amorphous indium hafnium oxide (In:Hf = 5:1 in atomic ratio) with interstitial hydrogen, structure 5, 155 atoms per cell, E_F = E_C, μ = ½E(H2) by HISS (remark: a learned potential made the glass; the activation energy is too high, to judge by measurements on In-Ga-Zn oxides) -> lowest formation energy plus long-range migration barrier (charge +1) 0.49 eV
amorphous tin zinc oxide (Sn:Zn = 1:1 in atomic ratio) with interstitial hydrogen, averaged over samples, Fermi level at E_C, chemical potential from ½H2 by DD-PBE0 (remark: a learned potential made the glass; the activation energy is too high, to judge by measurements on In-Ga-Zn oxides) -> lowest formation energy plus long-range migration barrier (charge +1) 0.37 eV
amorphous indium zinc oxide (In:Zn = 1:3 in atomic ratio) with interstitial hydrogen, structure 3, 153 atoms per cell, E_F = E_C, μ = ½E(H2) by hybrid DFT (HSE06) (remark: a learned potential made the glass; the activation energy is too high, to judge by measurements) -> lowest formation energy plus long-range migration barrier (charge +1) -0.17 eV
H interstitial in amorphous In-Ga-Zn-O (In:Ga:Zn = 2:3:1), structure 1, 174 atoms per cell, E_F = E_C, μ = ½E(H2) by HSE06 (relaxed in HSE06) (remark: a learned potential made the glass; the activation energy is too high, to judge by measurements) -> lowest formation energy plus long-range migration barrier (charge +1) 0.49 eV